bromine transfer from adsorbed SiBrI2 to the Si-terminated (10-11) surface of hexagonal MoSi2 to form adsorbed SiI2; harmonic transition-state theory on r²SCAN+rVV10//rev-vdW-DF2 (remark: the same calculation in rev-vdW-DF2 missed its lab check on barriers; the surface itself rearranges); log10 of the forward rate constant in s⁻¹ (200 °C) 8.8; log10 of the forward rate constant in s⁻¹ (300 °C) 9.5; log10 of the forward rate constant in s⁻¹ (400 °C) 10.0; log10 of the backward rate constant in s⁻¹ (300 °C, per site at unit coverages) 1.8